Calculated properties

1. orthorhombic CrVB4 (space group Pmmm): r²SCAN+SOC DOS near EF (about ±0.4 eV) 0.359 states/eV per atom, maximum local spin moment 2.081 Bohr magnetons, largest single-atom μ_orb (magnitude) 0.012 Bohr magnetons
2. Cs2PbBr2At2 (space group I4/mmm), at 1.5 GPa: r²SCAN+SOC volume 45.4 A^3/atom